crystal & case & functional & remark & net Mo growth per cycle at 300 °C [atoms/nm²] & net Mo growth per cycle at 400 °C [atoms/nm²] \\
\hline
Mo-on-Mo(110) thermal ALD (Mo(C5H5)2H2 → O$_2$ → NH$_3$) & doses: 10 Pa for 2 s then 100 Pa for 10 s then 100 Pa for 10 s, with 5 s purges & a mean-field microkinetic model on r2SCAN+rVV10//rev-vdW-DF2 (worse than guessing on published processes) & this model missed its lab check; the model has no sink for the precursor's carbon, so any that stays limits growth; saturation is unsure, as dense layers rebuild the surface; self-limited growth, with solid MoO2 favoured & 1.7 & 1.6 \\